Within HSE, the (11-20) surface plane of LiGeBiTe₃ [P3m1] (6.4 Å thick layer) is found to have an electron affinity (EA) of 4.05 eV.